Calculated properties

We ran HSE06 ΔSCF on r2SCAN+rVV10 geometries on an N atom (in C6H18N3O3Sn; bonded to 2 C and Sn; accepting an H bond from O; one of 3 alike) of the adsorbed product of the step O-Sn(NMe2)3* + O3 → O-Sn(NMe2)2(NMeCH2-OOOH)* (earlier: Sn(NMe2)4 binds at O-H and loses NMe2 as HNMe2) on α-cristobalite SiO2 (101) with silanol number α_OH = 4.9 nm⁻² (single silanols) (0.61 nm⁻² coverage) (remark: its lab check passed, but had no case like this; the product may have lower forms) and found that its N 1s XPS binding energy referred to the vacuum level of the surface before adsorption and calibrated to a single measured peak is 404.62 eV.